[LDA] CdO (space group P63mc), neutral H in an interstitial position, 32-atom supercell, O-rich conditions (remark: doubtful: it includes the strain energy of another functional's geometry): energy of formation = -0.72 eV
[PET-OMAD-S (machine-learned potential)] MgLaRh4 (space group F-43m), neutral Rh monovacancy, 24-atom supercell, elemental reference states: energy of formation = 1.13 eV
[PBEsol] Y3Zn11 (space group C2/m), neutral O in an interstitial position, 28-atom supercell, Y-rich conditions: energy of formation = -3.29 eV
[PBEsol] Ca3Pt6PdB2 (space group C2/m), neutral Ca vacancy (20-fold site), 36-atom cell, from the pure elements: energy of formation = 3.20 eV